Simulation summary

compound; space group; system; theory; remark; result
4H-SiC; P6_3mc; (V_C + V_C) complex, C(h) and C(k) sites, total magnetization 1 μ_B (q = +3) and 0 μ_B (q = +2); r2SCAN + one-dimensional multiphonon theory with HSE06 coupling; "the pair isn't bound at some charges; one vibration describes it poorly; the repulsion is overstated; such values missed their lab check badly, and real capture can be far faster"; direct multiphonon capture cross-section at 300 K (hole capture at charge +2) 5.7e-22 cm²
the gas-phase reaction MoOCl4 + Si(OH)(OSiH3)3 → MoO(OSi(OSiH3)3)Cl3 + HCl; -; "second reactant: a molecular model of a lone silanol; surface modeled: silica"; ωB97X-D3(BJ); the new group bends back onto the metal, which a surface may not allow; "reaction entropy at 298 K and 1 bar -65.3 J/(mol K); zero-point contribution to the reaction enthalpy -6.3 kJ/mol"